DFT results

formula; space group; system; theory; remark; result
polar orthorhombic zirconium(IV) oxide; -; substitutional P on the O site, at the 4a Wyckoff position with 3 Zr + 1 O neighbours, average distance 2.23 Å; DD-RSH-CAM; "a further charge may be stable; this method missed its lab check"; "highest thermodynamically stable charge state 5 e; q_min (lowest stable charge state) -1 e"
elementary step SiClF2* + * → SiF2* + Cl* on tetragonal MoSi2(112) with Si termination; -; -; r2SCAN+rVV10//rev-vdW-DF2; not checked against measurements; reaction energy E_rxn, non-interacting separate adsorbates -0.20 eV
ordered Hf0.5Zr0.5O2; P-1; substitutional Ta on the Hf site, ordered alloy; DD-RSH-CAM; -; "closest tantalum–oxygen distance, charge state +1 1.93 angstrom; off-center distance of the Ta dopant, charge state +1 0.02 angstrom; closest tantalum–oxygen distance, charge state 0 2.01 angstrom; off-center distance of the Ta dopant, charge state 0 0.02 angstrom; closest tantalum–oxygen distance, charge state -1 2.10 angstrom; off-center distance of the Ta dopant, charge state -1 0.06 angstrom"
dissociation of adsorbed CH2NH2 into adsorbed CHNH2 and H on Ni(111); -; -; r2SCAN+rVV10//rev-vdW-DF2; not checked against measurements; reaction energy E_rxn, non-interacting separate adsorbates -0.04 eV
gas-phase reaction Ge(OMe)4 → GeH(OMe)3 + HCHO; -; -; ωB97M(2)//PBE0-D3(BJ); not checked against measurements; one-step activation enthalpy at 298 K 275.4 kJ mol⁻¹
hydroxylated monoclinic HfO2(-111), with 2.3 terminal OH and 2.3 bridging OH per nm²; -; gain peak (mostly the C-N stretch of NH bonded to C and Hf) in the infrared difference spectrum (after less before, reacting groups only, field normal to the surface, 20 cm-1 line width) of the step OH* + aniline → NHPh* + H2O, 1.3 nm² cell; r2SCAN+rVV10; "such values missed their lab check in r2SCAN+rVV10; the product may have lower forms"; harmonic frequency 1279 cm⁻¹
rutile TiO2; -; (110) film at -0.5% biaxial strain, space group Cmmm, the ideal rutile cell's axes a ≤ b; LDA; the same calculation in PBEsol on the r2SCAN+rVV10 structure missed its lab check; "ε_∞ along a 7.42; high-frequency relative permittivity ε_∞ in the b direction 7.42; electronic (ion-clamped) permittivity along c 8.83"
low-density amorphous structure of InGaZnO4 at 5.53 grams per cubic centimetre; -; "O atom (bonded to 2 Ga and 1 Zn; 3.23 Å from the defect) at an O vacancy (charge 0; the missing O was bonded to 1 In, 1 Ga and 2 Zn; nearest metals Ga at 1.6 Å, Zn at 1.8 Å, In at 2.2 Å, Zn at 2.6 Å and Ga at 3.5 Å)"; LAK on r2SCAN geometries; "such values missed their lab check; a learned potential made the glass"; ¹⁷O C_Q 4.46 MHz
gaseous Sn(NMe2)2; -; name: bis(dimethylamido)tin; binary-encounter-Bethe (BEB) theory on Hartree-Fock orbitals with an ωB97M-V threshold; not checked against measurements; "total ionisation cross section σ_ion for 8 eV electrons 0.114 Å²; total ionisation cross section σ_ion for 10 eV electrons 0.834 Å²; total ionisation cross section σ_ion for 12 eV electrons 1.94 Å²; total ionisation cross section σ_ion for 15 eV electrons 3.84 Å²; total ionisation cross section σ_ion for 20 eV electrons 8.05 Å²; total ionisation cross section σ_ion for 30 eV electrons 14.2 Å²"
antipolar Pbca polymorph of Hf0.5Zr0.5O2 co-substituted with gadolinium (12.5% of metal sites) and germanium (6.25% of metal sites) and compensated by oxygen vacancies (3.12% of oxygen sites); -; relaxed lattice parameters and positions (zero stress), one Hf13Zr13Gd4Ge2O62 SQS, no configurational averaging; PBEsol; not checked against measurements; "shortest pseudocubic lattice parameter 5.049 angstrom; intermediate axis length of the pseudocubic unit cell 5.113 angstrom; longest pseudocubic axis 5.241 angstrom"
zinc-blende boron monophosphide; -; substitutional Sb on the B site, BTE-RTA, T = 300 K, q = +2, n_def = 1e20 cm⁻³, carrier-phonon scattering not included; r2SCAN + T-matrix and Boltzmann transport; this method missed its lab check on dopants that give free carriers; "frequency below which phonons carry 50% of the heat 6.1 THz; Λ_ph at 50% cumulative κ_ph 86 nm"
the reactant complex of the gas-phase oxidative addition Ru(CO)4 + SiH2Cl2 → Ru(SiH2Cl)Cl(CO)4; -; singlet; r2SCAN-D4//ωB97X-D3(BJ); not checked against measurements; H_rel (298 K, separated reactants as zero) -28.1 kJ mol⁻¹